Calculated properties

| compound | symmetry | method | theoretical band gap [eV] |
|---|---|---|---|
| BiSbSTe2 | #8 | HSE06@PBE | 0.41 |